First-principles data

| compound | space group | case | functional | work function φ [eV] |
|---|---|---|---|---|
| AgCoAl (100) surface | I4mm, #107 | 8.7 Å film | PBEsol | 4.19 |